First-principles data

| compound | case | functional | remark | result |
|---|---|---|---|---|
| Ga-Zn-O in the amorphous phase (Ga:Zn at. ratio 1:5) | Zn atom (bonded to 4 O; to 3 O without the defect; 3.78 Å from the defect) at an O vacancy with one H 2.5 Å away (charge -1; as H on metal; the missing O was bonded to 1 Ga and 3 Zn; the metals nearest to the vacant site are Ga at 1.6 Å, Zn at 1.6 Å, Zn at 1.7 Å, Zn at 2.5 Å and Ga at 3.2 Å) | HSE06 on r2SCAN geometries | such values missed their lab check; a learned potential made the glass; metals trap two of the electrons, and in HSE06 such forms are almost never as stable as charge +1 | ⁶⁷Zn NQCC (C_Q) 42.0 MHz |
| In-Zn-O in the amorphous phase (In:Zn at. ratio 2:1) | Zn atom (bonded to 4 O and 1 H; to 4 O without the defect; 2.19 Å from the defect) at interstitial H (charge -1; as H on metal; nearest metals In at 1.8 Å, Zn at 2.2 Å, Zn at 2.5 Å, In at 2.7 Å and In at 3.0 Å) | HSE06 on r2SCAN geometries | such values missed their lab check; a learned potential made the glass; usually not the lowest form at this charge; includes a lasting rearrangement of the glass | ⁶⁷Zn NQCC (C_Q) -21.1 MHz |
| amorphous In-Zn oxide (In:Zn = 1:2) | Zn atom (bonded to 4 O; to 5 O without the defect; 3.76 Å from the defect) at an O vacancy with one H 2.9 Å away (charge -1; as H on metal; the missing O was bonded to 4 Zn; the metals nearest to the vacant site are Zn at 1.5 Å, Zn at 1.6 Å, Zn at 1.8 Å, Zn at 2.3 Å and Zn at 3.2 Å) | HSE06 on r2SCAN geometries | such values missed their lab check; a learned potential made the glass; it may ionize in a larger cell; metals trap two of the electrons, and in HSE06 such forms are almost never as stable as charge +1 | ⁶⁷Zn NQCC (C_Q) -13.6 MHz |
| Ga-Zn-O in the amorphous phase (Ga:Zn at. ratio 1:2) | Zn atom (bonded to 4 O; 3.53 Å from the defect) at an O vacancy (charge 0; the missing O was bonded to 2 Ga and 2 Zn; nearest metals Ga at 1.5 Å, Zn at 1.5 Å, Ga at 1.9 Å, Zn at 2.9 Å and Ga at 3.5 Å) | HSE06 on r2SCAN geometries | such values missed their lab check; a learned potential made the glass | ⁶⁷Zn NQCC (C_Q) 36.3 MHz |
| amorphous Ga-Zn oxide (Ga:Zn = 1:1) | Zn atom (bonded to 4 O; 2.69 Å from the defect) at interstitial H (charge +1; as a hydroxyl; nearest metals Ga at 2.4 Å, Zn at 2.6 Å, Zn at 2.6 Å, Ga at 2.6 Å and Zn at 2.7 Å) | LAK on r2SCAN geometries | such values missed their lab check; a learned potential made the glass | ⁶⁷Zn NQCC (C_Q) -13.3 MHz |
| In-Zn-O in the amorphous phase (In:Zn at. ratio 1:5) | Zn atom (bonded to 4 O; 2.57 Å from the defect) at interstitial H (charge +1; as a hydroxyl; nearest metals Zn at 2.3 Å, Zn at 2.3 Å, Zn at 2.6 Å, Zn at 2.6 Å and Zn at 2.7 Å) | HSE06 on r2SCAN geometries | such values missed their lab check; a learned potential made the glass; the sign means little, as η is near 1 | ⁶⁷Zn NQCC (C_Q) -23.5 MHz |
| amorphous In-Ga-Zn-O (In:Ga:Zn = 4:1:1) | Zn atom (bonded to 5 O at 1.94 to 2.20 Å), undefected host, quenched structure no. 5 | LAK on r2SCAN geometries | such values missed their lab check; a learned potential made the glass | ⁶⁷Zn NQCC (C_Q) 18.2 MHz |
| amorphous In-Ga-Zn-O (In:Ga:Zn = 2:3:1) | Zn atom (bonded to 4 O at 1.98 to 2.03 Å), undefected host, quenched structure no. 5 | r2SCAN with semicore states | such values missed their lab check; a learned potential made the glass; the sign means little, as η is near 1 | ⁶⁷Zn NQCC (C_Q) 14.0 MHz |
| amorphous In-Ga-Zn oxide (In:Ga:Zn = 3:1:1) | Zn atom (bonded to 4 O; to 5 O without the defect; 2.07 Å from the defect) at an O vacancy with one H 3.9 Å away (charge +1; as H on metal; the missing O was bonded to 1 In and 3 Zn; the metals nearest to the vacant site are Zn at 2.0 Å, Zn at 2.1 Å, Zn at 2.4 Å, In at 2.5 Å and In at 3.0 Å) | r²SCAN | such values missed their lab check; a learned potential made the glass | ⁶⁷Zn NQCC (C_Q) -18.0 MHz; electric field gradient asymmetry parameter 0.66 |
| amorphous In-Ga-Zn-O (In:Ga:Zn = 1:2:1) | Zn atom (bonded to 4 O at 1.94 to 2.02 Å), undefected host, quenched structure no. 8 | LAK on r2SCAN geometries | such values missed their lab check; a learned potential made the glass | ⁶⁷Zn NQCC (C_Q) 15.7 MHz |
| amorphous Ga-Zn oxide (Ga:Zn = 2:1) | Zn atom (bonded to 4 O at 1.94 to 2.07 Å), defect-free, quenched sample 4 | r2SCAN with semicore states | such values missed their lab check; a learned potential made the glass | ⁶⁷Zn NQCC (C_Q) 26.0 MHz |
| In-Zn-O in the amorphous phase (In:Zn at. ratio 1:1) | Zn atom (bonded to 4 O; 2.87 Å from the defect) at interstitial H (charge -1; as H on metal; nearest metals Zn at 1.7 Å, In at 1.9 Å, Zn at 2.9 Å, Zn at 3.3 Å and Zn at 3.4 Å) | LAK on r2SCAN geometries | such values missed their lab check; a learned potential made the glass; usually not the lowest form at this charge; includes a lasting rearrangement of the glass | ⁶⁷Zn NQCC (C_Q) -19.4 MHz |
| amorphous In-Ga-Zn-O (In:Ga:Zn = 10:1:1) | Zn atom (bonded to 4 O; 3.68 Å from the defect) at an O vacancy holding one H (charge +1; as H on metal; the missing O was bonded to 4 In; nearest metals In at 2.1 Å, In at 2.1 Å, In at 2.5 Å, In at 2.9 Å and Zn at 3.7 Å) | LAK on r2SCAN geometries | such values missed their lab check; a learned potential made the glass | ⁶⁷Zn NQCC (C_Q) -16.5 MHz |
| amorphous In-Ga-Zn-O (In:Ga:Zn = 1:1:4) | Zn atom (bonded to 4 O; 3.20 Å from the defect) at an O vacancy with one H 3.0 Å away (charge -1; as H on metal; the missing O was bonded to 1 In and 2 Zn; the metals nearest to the vacant site are In at 1.5 Å, Zn at 1.7 Å, Zn at 2.6 Å, Ga at 3.1 Å and Zn at 3.1 Å) | r²SCAN | such values missed their lab check; a learned potential made the glass; metals trap two of the electrons, and in HSE06 such forms are almost never as stable as charge +1 | ⁶⁷Zn NQCC (C_Q) -24.8 MHz; electric field gradient asymmetry parameter 0.75 |
| In-Zn-O in the amorphous phase (In:Zn at. ratio 1:3) | Zn atom (bonded to 4 O; 2.46 Å from the defect) at an O vacancy with one H 3.0 Å away (charge -1; as H on metal; the missing O was bonded to 1 In and 3 Zn; the metals nearest to the vacant site are Zn at 1.4 Å, Zn at 1.5 Å, In at 2.1 Å, Zn at 2.5 Å and Zn at 3.2 Å) | LAK on r2SCAN geometries | such values missed their lab check; a learned potential made the glass; it may ionize in a larger cell; metals trap two of the electrons, and in HSE06 such forms are almost never as stable as charge +1; the sign means little, as η is near 1 | ⁶⁷Zn NQCC (C_Q) -24.0 MHz |
| amorphous In-Ga-Zn oxide (In:Ga:Zn = 1:3:6) | Zn atom (with a share of the trapped electrons; neighbours O at 2.01, 2.04 and 2.08 Å; nearest metal Zn at 2.66 Å; 1.73 Å from the defect) at an O vacancy (charge 0; the missing O was bonded to 1 Ga and 3 Zn; nearest metals Zn at 1.7 Å, Zn at 1.7 Å, Zn at 1.9 Å, Ga at 2.1 Å and Ga at 3.3 Å) | LAK on r2SCAN geometries | such values missed their lab check; a learned potential made the glass | ⁶⁷Zn NQCC (C_Q) 12.6 MHz; electric field gradient asymmetry parameter 0.36 |
| amorphous In-Ga-Zn oxide (In:Ga:Zn = 2:1:3) | Zn atom (bonded to 4 O; 2.87 Å from the defect) at an O vacancy holding two H (charge +2; as one H on metal and a hydroxyl; the missing O was bonded to 4 In; nearest metals In at 2.2 Å, In at 2.2 Å, In at 2.5 Å, Zn at 3.0 Å and In at 3.1 Å) | HSE06 on r2SCAN geometries | such values missed their lab check; a learned potential made the glass; includes a lasting rearrangement of the glass; the sign means little, as η is near 1 | ⁶⁷Zn NQCC (C_Q) -23.2 MHz |
| amorphous In-Ga-Zn oxide (In:Ga:Zn = 1:4:1) | Zn atom (bonded to 4 O; 2.39 Å from the defect) at interstitial H (charge +1; as a hydroxyl; nearest metals Zn at 2.4 Å, Ga at 2.6 Å, In at 2.7 Å, Ga at 2.9 Å and Ga at 3.3 Å) | LAK on r2SCAN geometries | such values missed their lab check; a learned potential made the glass | ⁶⁷Zn NQCC (C_Q) 18.3 MHz |
| amorphous In-Ga-Zn-O (In:Ga:Zn = 3:2:1) | Zn atom (bonded to 5 O at 1.97 to 2.16 Å), undefected host, quenched structure no. 4 | LAK on r2SCAN geometries | such values missed their lab check; a learned potential made the glass | ⁶⁷Zn NQCC (C_Q) 8.7 MHz |
| amorphous In-Ga-Zn oxide (In:Ga:Zn = 5:1:6) | Zn atom (bonded to 4 O; 3.80 Å from the defect) at interstitial H (charge -1; as a hydroxyl; nearest metals Zn at 2.3 Å, Zn at 2.4 Å, Zn at 2.5 Å, In at 2.9 Å and Zn at 2.9 Å) | r²SCAN | such values missed their lab check; a learned potential made the glass; it may ionize in a larger cell; metals trap two of the electrons, and in HSE06 such forms are almost never as stable as charge +1; includes a lasting rearrangement of the glass | ⁶⁷Zn NQCC (C_Q) 15.2 MHz; electric field gradient asymmetry parameter 0.39 |
| amorphous In-Ga-Zn-O (In:Ga:Zn = 1:1:2) | Zn atom (bonded to 4 O; 2.86 Å from the defect) at an O vacancy (charge +2; the missing O was bonded to 4 Zn; nearest metals Zn at 1.9 Å, Zn at 2.2 Å, Zn at 2.4 Å, Zn at 2.7 Å and Zn at 2.9 Å) | HSE06 on r2SCAN geometries | such values missed their lab check; a learned potential made the glass | ⁶⁷Zn NQCC (C_Q) 21.3 MHz |